First-principles data

According to r2SCAN+rVV10, glassy C91H9 (ρ = 2.639 g/cm³) (remark: a learned potential made the glass) has a harmonic specific heat at 100 K of 0.0911 J/(g K), a harmonic specific heat at 150 K of 0.222 J/(g K), a harmonic specific heat at 200 K of 0.383 J/(g K), a harmonic specific heat at 250 K of 0.557 J/(g K), a harmonic specific heat at 300 K of 0.729 J/(g K) and a harmonic specific heat at 400 K of 1.04 J/(g K).
At the r2SCAN+rVV10 level, amorphous Si41H38N21 at 2.170 g/cm³ (remark: a learned potential made the glass) shows an average BEC of H of -0.48 e, an average BEC of N of -2.68 e and an average BEC of Si of 1.83 e.
At the r2SCAN+rVV10 level, glassy 90.7SiO2-9.3Li2O (mol%) (remark: a learned potential made the glass) shows an average BEC of Li of 1.06 e, an average BEC of O of -1.61 e and an average BEC of Si of 3.17 e.
According to r2SCAN+rVV10, glassy Ge26Sb17Se57 (remark: a learned potential made the glass) has a ρ of 4.81 g cm⁻³.